Within DFT (PBEsol), a (001) film of HfSi2Zr (about 12 Å thick (on the ordered crystal's own axes), with Ti for the outermost Zr) is found to have a N(E) within ~0.2 eV of EF of 0.612 states/eV per atom.
Within DFT (r2SCAN), the AlFe2W (110) surface in Fm-3m, no. 225 (6.2 Å film) (remark: not the ground state) is found to have a N(E) within ~0.2 eV of EF of 0.956 states/eV per atom, a spin polarization near EF of -30.78 % and a max. atomic spin moment ms of 1.783 Bohr magnetons.
the CoGePtSi (001) surface in P21, no. 4 (16.5 Å film) was studied in DFT (PBE), where its N(E) within ~0.2 eV of EF equals 0.404 states/eV per atom.
the CuSe2 (001) surface in Pa-3, no. 205 (9.1 Å film) was studied in DFT (LDA), where its N(E) within ~0.2 eV of EF equals 0.652 states/eV per atom.
Within DFT (r2SCAN), the Ge2NiRu (001) surface in P21, no. 4 (4.7 Å film) (remark: doubtful) is found to have a N(E) within ~0.2 eV of EF of 0.402 states/eV per atom.
Within DFT (PBE), CHf2O in R-3m, no. 166 is found to have a N(E) within ~0.2 eV of EF of 0.260 states/eV per atom.
Within rVV10, the rock-salt LaTe (110) surface in Fm-3m, no. 225 (6.8 Å film) (remark: doubtful) is found to have a N(E) within ~0.2 eV of EF of 0.779 states/eV per atom.
the HfNZr (100) surface in Cmmm, no. 65 (15.0 Å film) was studied in AM05, where its N(E) within ~0.2 eV of EF equals 0.637 states/eV per atom.
the L11 PdPt (11-20) surface (8.2 Å film) was studied in DFT (PBE), where its N(E) within ~0.2 eV of EF equals 1.884 states/eV per atom.
the Ge2HfPt (100) surface in Pmn21, no. 31 (7.7 Å film) was studied in DFT (PBE), where its N(E) within ~0.2 eV of EF equals 0.671 states/eV per atom.
A (111) film of Ag (about 10 Å thick, with Au for the outermost Ag) was studied in DFT (PBEsol) (remark: doubtful), where its N(E) within ~0.2 eV of EF equals 0.291 states/eV per atom.
Within DFT (PBE), the O4RhRu (001) surface in P21/c, no. 14 (10.3 Å film) is found to have a N(E) within ~0.2 eV of EF of 0.497 states/eV per atom.